Simulation summary

We ran r²SCAN on the (100) surface plane of YCu7O12 (space group Im-3) (terminated by a half-occupied layer of Cu over 2 O) and found that its filled surface-state position with respect to the VB maximum is 0.20 eV, its depth of empty surface states below the conduction band minimum is 0.13 eV and its directionally averaged tensile surface stress is 0.1 N/m.
We ran RPA+ on HSE06's orbitals on diffusion of the N_C-V_C complex in SiC (4H, 1- charge state) (remark: this method missed its lab check) and found that its migration barrier in the (0 0 1) plane is 3.86 eV.